dimer-reconstructed Si(100)-(2×1) surface, each dimer atom capped by one H, after uptake of 5.1 HF nm⁻², removal of one surface atom as SiF2(g), 1.18 nm² cell by RPBE//r2SCAN+rVV10 (remark: not checked against measurements; a rebuilt layer, which a real surface needn't reach; an upper bound) => lowest removal energy found among the sites, with any ligands supplied by the surface 1.52 eV